First-principles data

We ran r²SCAN+rVV10 on the (010) surface of ZnVO3 (Cmcm) (15.2 Å film) and found that its electron affinity is 4.3 eV.
When the Ga2AlBAs4(11-20) surface (R3m) (9.6 Å thin film) is calculated with DFT (PBEsol), the electron affinity is 4.4 eV.
We ran PBEsol+D3 on the (110) surface of NaAgC2 (P4/mmm) (7.9 Å film) and found that its electron affinity is 3.6 eV.
When the Y2NBi(100) surface (P4/nmm) (4.5 Å thin film) is calculated with DFT (PBEsol), the electron affinity is 2.8 eV.
We ran TASK on a 2D form of GeBi2Se4 (R3m) (number of layers: 1) (remark: doubtful) and found that its electron affinity is 4.2 eV.
When the ordered AlP0.6As0.4(100) surface (C2) (13.2 Å thin film) is calculated with DFT (LDA), the electron affinity is 4.9 eV.
When the Ag5Te2Se(110) surface (C2/c) (8.7 Å thin film) is calculated with r²SCAN+D3(BJ)-ATM, the electron affinity is 5.3 eV.
When a sheet of Bi2Sb4SeTe8 is calculated with DFT (LDA) (remark: doubtful), the electron affinity is 4.7 eV.